Simulation summary

| crystal | case | method | remark | core-level Si 2p binding-energy shift (relative to the same atom without the defect) [eV] |
|---|---|---|---|---|
| SiO₂ layer on the (110) surface of silicon | Si atom (bonded to 4 O at 1.58 to 1.74 Å; 2.3 Å from the defect's centre; 2.4 Å into the amorphous SiO2 from the interface) at interstitial H (charge +1; 1.3 Å into the amorphous SiO2 from the interface) in a stack | r2SCAN ΔSCF on HSE06 geometries | atoms' shifts narrowly missed their lab check; one small model of the interface; the frozen core made Si's shifts 12% too large in test molecules | 1.26 |